DFT-r2SCAN gives Gd3GaO6 (Cmc2_1) (at 300 kelvin) a 50% thermal conductivity accumulation frequency of 51 cm-1 and a 90% thermal conductivity accumulation frequency of 135 cm-1.

r2SCAN+rVV10 gives ordered Ga0.5Al0.5Sb (P-4m2) (at 600 kelvin) a 50% thermal conductivity accumulation frequency of 35 cm-1 and a 90% thermal conductivity accumulation frequency of 79 cm-1.

DFT-r2SCAN predicts that SrPdF4 (I4/mcm) (at 600 kelvin) has a 50% thermal conductivity accumulation frequency of 48 cm-1 and a 90% thermal conductivity accumulation frequency of 125 cm-1.

r2SCAN+rVV10 predicts that Sr4BiSbO (I4mm) (at 300 kelvin) has a 50% thermal conductivity accumulation frequency of 39 cm-1 and a 90% thermal conductivity accumulation frequency of 155 cm-1.

DFT-r2SCAN predicts that BaP2O6 (P212121) (at 600 K) has a 50% thermal conductivity accumulation frequency of 93 cm-1 and a 90% thermal conductivity accumulation frequency of 866 cm-1.

DFT-r2SCAN predicts that CaCuN (P4_2/mmc) (at 600 kelvin) has a 50% thermal conductivity accumulation frequency of 123 cm-1 and a 90% thermal conductivity accumulation frequency of 238 cm-1.

DFT-r2SCAN predicts that Co(IO3)2 (P2_1) (at 300 kelvin) has a 50% thermal conductivity accumulation frequency of 41 cm-1 and a 90% thermal conductivity accumulation frequency of 101 cm-1.

r2SCAN+U gives NiV(PO4)2 (P2_1/m) (at 600 kelvin) a 50% thermal conductivity accumulation frequency of 74 cm-1 and a 90% thermal conductivity accumulation frequency of 168 cm-1.